{"compound": "Fe3B2(201) surface", "space_group": "P4/mbm", "system": "slab: large", "method": "RPBE", "ΔE_O (RPBE) [eV]": -0.77}
{"compound": "Au4Ge3P5(100) surface", "space_group": "P1", "system": "slab: large", "method": "RPBE", "ΔE_O (RPBE) [eV]": 0.16, "RPBE E_ad(CH3) [eV]": 0.07, "ΔE_O* − ΔE_CH3* from RPBE [eV]": 0.08}
{"compound": "CoMn2Rh3O8", "space_group": "R-3m", "system": "(0001) surface", "method": "RPBE", "ΔE_O (RPBE) [eV]": 1.23, "RPBE E_ad(CO) [eV]": -0.93, "ΔE_O* − ΔE_CO* from RPBE [eV]": 2.15}
{"compound": "Nb2N3(001) surface", "space_group": "P-4m2", "system": "slab: large", "method": "RPBE", "ΔE_O (RPBE) [eV]": 1.15}